Calculations on a Zn atom (with a share of the trapped electrons; neighbours O at 1.91, 2.04 and 2.12 Å; nearest metal In at 2.48 Å; 2.24 Å from the defect) at interstitial H (charge -1; as a hydroxyl; nearest metals Zn at 2.2 Å, Zn at 2.4 Å, In at 2.8 Å, Ga at 2.9 Å and Zn at 3.1 Å) in amorphous InGaZnO4 with r2SCAN (remark: such values missed their lab check; a learned potential made the glass; metals trap two of the electrons, and in HSE06 such forms are almost never as stable as charge +1; includes a lasting rearrangement of the glass; the sign means little, as η is near 1) yield a C_Q (e²qQ/h) of ⁶⁷Zn of 22.9 MHz and an electric field gradient asymmetry parameter of 1.